wurtzite CoO(0001) with 5.7 bridging OH per nm² (a model of cobalt's native oxide) versus methylated amorphous SiO2 (a model of SiOCH), with 2.8 Si-CH3 and 1.4 OH per nm², initial uptake of bis(ethylcyclopentadienyl)ruthenium after the inhibitor acetylacetone (enol) (100 Pa; a full layer wherever it stays), precursor at 10 Pa / transition-state theory on r²SCAN+rVV10 (no better than guessing on published processes) (remark: this method missed its lab check on sticking probabilities; first steps on ideal surfaces, not a film's selectivity; one patch of a glass that a learned potential made; the slab may have a lower form; this approach missed its lab check on selectivity; uptake on SiOCH may be too high; uptake on oxidised Co is rough) / lg of the uptake rate on surface-oxidised Co relative to that on SiOCH, at 250 °C -11.1 / lg of the uptake rate on surface-oxidised Co relative to that on SiOCH, at 350 °C -10.1
near-interface Si vacancy in a pseudomorphic Si₀.₇₅Ge₀.₂₅/Si(001) heterostructure, 7.6 Å deep in Si₀.₇₅Ge₀.₂₅ from interface 1, site coordinated by 1 Ge and 3 Si / TASK (remark: one site in one model; the same calculation in HSE06 missed its lab check) / defect transition level (0/-1) above E_V of Si₀.₇₅Ge₀.₂₅ 0.42 eV / defect transition level (-1/-2) above E_V of Si₀.₇₅Ge₀.₂₅ 0.57 eV
SiO₂ (amorphous, surface OH: 4.1 nm⁻²), band of the C-H stretch of CH bonded to two C and Hf (5 modes per cell) at the reacting site before the step O-H* + O-Hf(C5H5)(NMe2)2* → (O)2Hf(C5H5)(NMe2)* + HNMe2 (earlier: HfCp(NMe2)3 binds at O-H and loses NMe2 as HNMe2), in-plane cell area of 1.5 nm² / rev-vdW-DF2 (remark: such values missed their lab check in r2SCAN+rVV10; one small patch, and a learned potential made the glass) / harmonic vibrational frequency (intensity-weighted average) 3144 1/cm
NiAl (space group Pm3̄m, No. 221), pulled along [100] under a steady isostatic pressure of 8 GPa, otherwise free to deform, stress and strain zeroed after pressurization / r2SCAN / interatomic distance for the most elongated Ni–Ni neighbor pair under 12.5% tensile strain 3.174 Å / interatomic distance for the most elongated Ni–Ni neighbor pair under 15% tensile strain 3.245 Å / interatomic distance for the most elongated Ni–Ni neighbor pair under 17.5% tensile strain 3.315 Å / interatomic distance for the most elongated Ni–Ni neighbor pair under 20% tensile strain 3.386 Å / interatomic distance for the most elongated Ni–Ni neighbor pair under 22.5% tensile strain 3.456 Å / interatomic distance for the most elongated Ni–Ni neighbor pair under 25% tensile strain 3.527 Å
InGaZnO₄ (amorphous, quench rate = 3 K/ps), Ga atom (bonded to 4 O; 3.55 Å from the defect) at interstitial H (charge -1; as a hydroxyl; nearest metals Zn at 2.3 Å, Zn at 2.6 Å, Zn at 2.6 Å, In at 2.7 Å and Zn at 2.9 Å) / LAK on r²SCAN geometries (remark: such values missed their lab check; a learned potential made the glass; metals trap two of the electrons, and in HSE06 such forms are almost never as stable as charge +1; includes a lasting rearrangement of the glass) / quadrupole interaction constant C_Q of the ⁷¹Ga nucleus 17.8 MHz
aqueous species Ge(C₆H₅O₇)(OH)₂(H₂O)⁻, octahedral, singlet, ligand bound by 1 alcohol O and 2 carboxyl O, protonated at carboxyl O; ligand, in any protonation state: citrate / ωB97M-V/SMD//B3LYP-D4 with no outer waters / Wiberg bond order from Ge to the ligand's alcohol O 0.55 / lowest Wiberg bond index (WBI) among the Ge–carboxyl O bonds 0.45 / max WBI(Ge–O_carboxyl) 0.48 / minimum Ge–OH Wiberg bond order 0.68 / WBI_max(Ge–OH) 0.69 / germanium–water Wiberg bond order (WBO) 0.30
an isolated pair of neutral P and Ni atoms, lowest electronic state found, relative to the separate atoms / scalar-relativistic LDA (remark: not checked against measurements) / interaction potential at an internuclear distance of 1.8 Å -3.984 eV
clean molybdenum (110) surface, reaction MoO2Cl2 → MoO2Cl* + Cl* at a full inhibitor layer of methanethiol (bound by MeSH → CH3S* + ½ H2; 7.8 per nm²), A = 1.54 nm² per cell / optB88-vdW//r²SCAN+rVV10 (remark: not checked against measurements; a product has no bond to the surface, and might desorb; includes a rearrangement of the surface; the inhibitors move aside, over an unknown barrier) / ΔE_r for forming the adsorbed products from the non-interacting reactants -0.95 eV
the gas-phase reaction Al(C2H5)2(EtCp) → Al(cyclo[C(CH2CH2)CHCHCHCH])(C2H5) + C2H6 / transition-state theory on ωB97M(2)//PBE0-D3(BJ) with Lindemann falloff (remark: the same calculation in ωB97M-V missed its lab check on main-group rates) / log10(k_uni/s⁻¹) at 300 °C, 100 Pa N₂ buffer gas -6.8
dimerized Si(100)-(2×1) slab bearing one NH₂ per dimer along one side of the row and one H per dimer along the other, reaction N-H* + SiMe3(NMe2) → N-SiMe3* + HNMe2 (SiMe3(NMe2) = (dimethylamino)trimethylsilane), A = 1.18 nm² per cell / r²SCAN+rVV10 (remark: not checked against measurements) / ΔE_r for forming the adsorbed products from the non-interacting reactants -0.75 eV / overall energy change of reaction from isolated reactants to isolated products -0.34 eV / desorption energy E_des of the gas-phase product 0.40 eV
monoclinic (P21/c) ZrO2, clamped to the polar phase's (011) plane at +1% biaxial strain, in its own lowest orientation / r²SCAN+rVV10 (remark: not checked against measurements) / average clamped static dielectric constant 21.6 / static permittivity normal to the film (at fixed strain, with its long axis in the film's plane and its twofold axis at about 45° to the film's normal) 23.7 / mean high-frequency relative permittivity 4.96 / lowest eigenvalue of the clamped static dielectric tensor 17.0 / middle principal static relative permittivity at fixed strain 23.7 / largest principal static ε_r at constant strain 24.2
the gas-phase dissociation SiH3(CH2tBu) → SiH2(CH2tBu) + H / ωB97M-V//ωB97X-D3(BJ) (remark: not checked against measurements) / BDE at 0 K 3.94 eV
amorphous HfO₂ with 6.7 OH per 100 Å² of surface, reaction O-[C4H12NSi]* + HfI4 → O-HfI3* + [C4H12NSi]I at a full inhibitor layer of bis(dimethylamino)dimethylsilane (bound by SiMe2(NMe2)2 + H* → SiC4H12N* + C2H7N; 1.7 per nm²), A = 1.19 nm² per cell / rev-vdW-DF2//r²SCAN+rVV10 (remark: not checked against measurements; one patch of a glass that a learned potential made) / ΔE_r for forming the adsorbed products from the non-interacting reactants -0.10 eV / overall energy change of reaction from isolated reactants to isolated products 0.01 eV
ZnO, vacancy-hydrogen pair (v_O–Hᵢ), overall spin moment 1 μB when the defect charge is +2, 0 μB when it is +1, metastable arrangement when it is +1 / r2SCAN (remark: one charge is never the lowest (negative U); the pair isn't bound at some charges; one charge would lose its carrier to a band; from an extrapolated curve; such barriers missed their lab check, and real ones can be far lower) / non-radiative electron-capture barrier by Marcus theory, starting from charge state +2 0.06 eV / Marcus-theory energy barrier to hole capture, initial charge +1 0.26 eV
isolated neutral Sb–Ba atom pair, lowest unrestricted SCF solution located / scalar-relativistic r²SCAN (remark: spin-contaminated, so the true ground state's may differ) / net number of unpaired electrons at 0.9 Å 1
TiRuSi (space group Ima2, No. 46), r2SCAN cell and atomic positions, with b > a > c / HSE06 / resistivity–mean free path product for transport along a, constant-λ approximation 23.5 ×10⁻¹⁶ Ω m² / b-axis ρ₀λ figure of merit in the constant-mean-free-path approximation 80.5 ×10⁻¹⁶ Ω m² / ρ₀λ product along c (constant mean free path approximation) 57.9 ×10⁻¹⁶ Ω m² / ρλ product (constant mean free path, from the direction-averaged conductivity) 41.5 ×10⁻¹⁶ Ω m²
elementary step CH₂N* + * → HCN* + H* on Al₃Ta(110) with Al termination / harmonic transition-state theory on r²SCAN+rVV10//rev-vdW-DF2 (remark: the same calculation in rev-vdW-DF2 missed its lab check on barriers; a lower minimum than the products' lies just after the saddle) / base-10 logarithm of the per-site reverse rate constant in s⁻¹ at 300 °C and unit coverages 7.9
isolated neutral Tc–Cs atom pair, lowest-lying state found, rV(r)/(Z_1Z_2) in atomic units / scalar-relativistic r²SCAN (remark: not checked against measurements) / Coulomb screening factor for atoms 0.8 Å apart 0.0154 / Coulomb screening factor for atoms 0.9 Å apart 0.0111 / Coulomb screening factor for atoms 1 Å apart 0.00801
clean platinum (111) surface, reaction Ru(tmm)(CO)3 → C7H5O3Ru* + H* (by C-H scission; Ru(tmm)(CO)3 = tricarbonyl(trimethylenemethane)ruthenium) at a full inhibitor layer of aniline (bound by aniline → aniline*; 1.8 per nm²), lateral cell area 1.67 nm², under 10 Pa of gas / transition-state theory on optB88-vdW//r²SCAN+rVV10 (remark: not checked against measurements; from a constrained structure, not a true saddle; the inhibitors move aside, over an unknown barrier; the top may be a constrained point on the way into the layer; with estimated vibrations) / decadic logarithm of the rate coefficient in s⁻¹ for reaction out of the adsorbed state at 250 °C 4.3
La- and Mo-codoped o-HfO₂ (Pca2₁), La at 12.5% and Mo at 6.25% of the cation sublattice, at zero stress, one Hf₂₆La₄Mo₂O₆₄ SQS realization, spatially uniform switching, roles of polar and spacer layers exchanged / LDA (remark: not checked against measurements) / polarisation switching barrier 26.0 meV per formula unit / relative energy of the reversed state (initial state = 0, dopants not redistributed) 15.9 meV per formula unit / half the switched polarization along c 46.8 μC/cm²
NbP (space group I4₁md, No. 109), unsupported (112) film with a thickness of 0.66 nm, made, 6 atomic layers thick, inequivalent surfaces, Nb termination on top / r2SCAN (remark: magnetic here, unlike the bulk, perhaps spuriously) / optimized spacing between layers 1 and 2, counted from the top surface 0.029 Å / optimized spacing between layers 2 and 3, counted from the top surface 1.976 Å / optimized spacing between layers 3 and 4, counted from the top surface 0.399 Å
As in place of one Ir atom in the top plane of the Ir(100) surface, As relaxes off the site / RPBE on rescaled rev-vdW-DF2 geometries (remark: the same calculation in rev-vdW-DF2 missed its lab check on pure metals; the real surface reconstructs, unlike this one) / reaction energy of As-for-Ir substitution by AsH₃ gas, with 3/2 H₂(g) and solid Ir as by-products -1.96 eV / E_seg (vs. equivalent site 3.8 Å deep, negative when this site is preferred) -3.14 eV
c-BN, beryllium substitutional on boron, defect charge -1, concentration 1e20 cm⁻³, carrier-phonon scattering not included / HSE06 (partly with r²SCAN force constants) + T-matrix and Boltzmann transport (remark: the same calculation in r2SCAN missed its lab check on dopants that give free carriers; the defect's scattering is probably a little low) / κ_ph at room temperature for a 20 nm phonon-boundary scattering length 66.3 W/(m·K) / κ_ph at room temperature for a 100 nm phonon-boundary scattering length 202 W/(m·K) / κ_ph at room temperature for a 1000 nm phonon-boundary scattering length 491 W/(m·K)
Mg (space group P63/mmc), coherent twin boundary on (10-11) / LDA on r²SCAN geometries (remark: not checked against measurements) / fault energy per unit area 90.5 mJ/m²